Calculations on the gas-phase ligand exchange via proton transfer WF6 + CH3C(O)OH → W(CH3C(O)O)F5 + HF with ωB97M-V//ωB97X-D3(BJ) (ωB97X-V for some structures) (remark: this method missed its lab check on activation energies) yield a Δ‡H at 298 K (singlet PES, referenced to separated reactants) of 47.5 kJ/mol.
With PW6B95-D3(BJ)//ωB97X-D3(BJ), we obtain for the gas-phase oxidative addition IrCl3 + Si2H6 → Ir(SiH3)2Cl3 (remark: the same calculation in ωB97M-V missed its lab check on activation energies; strong spin-orbit coupling is left out) an enthalpic barrier at 298 K from infinitely separated reactants along the triplet reaction path of -122.9 kJ/mol.
With PBE0-D3(BJ)//ωB97X-D3(BJ), we obtain for the gas-phase ligand exchange MoO2Cl2 + SiF4 → MoO2ClF + SiClF3 (remark: not checked against measurements) a Δ‡H at 298 K (singlet PES, referenced to separated reactants) of 103.0 kJ/mol.
With r2SCAN-D4//ωB97X-D3(BJ), we obtain for the gas-phase ligand exchange Ru(Me-amd)2(CO)2 + SiH2I2 → Ru(Me-amd)I(CO)2 + SiH2IN(C(CH3)(NCH3))(CH3) (Me-amd: N,N'-dimethylacetamidinate) (remark: not checked against measurements) a Δ‡H at 298 K (singlet PES, referenced to separated reactants) of 0.6 kJ/mol.
Calculations on the gas-phase protolysis Pt(CH3)2(cod) + CH3SH → Pt(CH3S)(CH3)(cod) + CH4 (cod: 1,5-cyclooctadiene) with PW6B95-D3(BJ)//ωB97X-D3(BJ) (remark: the same calculation in ωB97M-V missed its lab check on activation energies) yield a Δ‡H at 298 K (singlet PES, referenced to separated reactants) of 100.5 kJ/mol.
Calculations on the gas-phase ligand exchange via proton transfer TaBr5 + (CH3)2NNH2 → Ta(CH3N(CH3)NH)Br4 + HBr with ωB97M-V//ωB97X-D3(BJ) (remark: this method missed its lab check on activation energies) yield a Δ‡H at 298 K (singlet PES, referenced to separated reactants) of -10.8 kJ/mol.
With CCSD(T)//ωB97X-D3(BJ), we obtain for the gas-phase silylation ReCl5 + SiH4 → Re(SiH3)Cl4 + HCl (remark: not checked against measurements; strong spin-orbit coupling is left out; its basis overbinds saddles with such heavy atoms, so the barrier is probably too low) an enthalpic barrier at 298 K from infinitely separated reactants along the triplet reaction path of 90.8 kJ/mol.
With PW6B95-D3(BJ)//ωB97X-D3(BJ), we obtain for the gas-phase reaction In(CH3)3 + H2O2 → In(CH3)2(OOH) + CH4 (remark: the same calculation in ωB97M-V missed its lab check on activation energies) a Δ‡H at 298 K (singlet PES, referenced to separated reactants) of 29.0 kJ/mol.
With ωB97M-V//ωB97X-D3(BJ), we obtain for the gas-phase addition pathway from MoOCl4 + HCOOH to Mo(HCOO)(OH)Cl4 (remark: not checked against measurements) a Δ‡H at 298 K (singlet PES, referenced to separated reactants) of 105.5 kJ/mol.
With PW6B95-D3(BJ)//ωB97X-D3(BJ), we obtain for the gas-phase abstraction Ru(acac)3 + OH → Ru(CH3C(O)CHC(CH2)O)(acac)2 + H2O (acac: acetylacetonate) (remark: the same calculation in ωB97M-V missed its lab check on activation energies) an enthalpic barrier at 298 K from infinitely separated reactants along the triplet reaction path of -21.3 kJ/mol.
With PW6B95-D3(BJ)//ωB97X-D3(BJ), we obtain for the gas-phase protolysis MoHCp(CO)3 + HCl → MoCpCl(CO)3 + H2 (remark: the same calculation in ωB97M-V missed its lab check on activation energies) a Δ‡H at 298 K (singlet PES, referenced to separated reactants) of 133.4 kJ/mol.
Calculations on the gas-phase ligand exchange VOCl3 + SiH(CH3)3 → VH(O)Cl2 + SiCl(CH3)3 with PW6B95-D3(BJ)//ωB97X-D3(BJ) (remark: not checked against measurements) yield a Δ‡H at 298 K (singlet PES, referenced to separated reactants) of 67.0 kJ/mol.
With PW6B95-D3(BJ)//ωB97X-D3(BJ), we obtain for the gas-phase reaction ZrF3I + HI → ZrF2I2 + HF (remark: the same calculation in ωB97M-V missed its lab check on activation energies; the saddle lies below the separated products) a Δ‡H at 298 K (singlet PES, referenced to separated reactants) of 32.9 kJ/mol.
Calculations on the gas-phase reaction WOClI3 + HI → WOI4 + HCl with CCSD(T)//ωB97X-D3(BJ) (remark: the same calculation in ωB97M-V missed its lab check on activation energies; its basis overbinds saddles with such heavy atoms, so the barrier is probably too low) yield a Δ‡H at 298 K (singlet PES, referenced to separated reactants) of 29.4 kJ/mol.
Calculations on the gas-phase ligand exchange TiHCpCl2 + SiH4 → TiH2CpCl + SiH3Cl with CCSD(T)//ωB97X-D3(BJ) (remark: not checked against measurements; the saddle lies below the separated products; its basis overbinds saddles with such heavy atoms, so the barrier is probably too low) yield a Δ‡H at 298 K (singlet PES, referenced to separated reactants) of 87.9 kJ/mol.
With ωB97M-V//ωB97X-D3(BJ), we obtain for the gas-phase reaction Si(CH3)4 + N2H4 → Si(CH3)3(NHNH2) + CH4 (remark: this method missed its lab check on activation energies) a Δ‡H at 298 K (singlet PES, referenced to separated reactants) of 206.7 kJ/mol.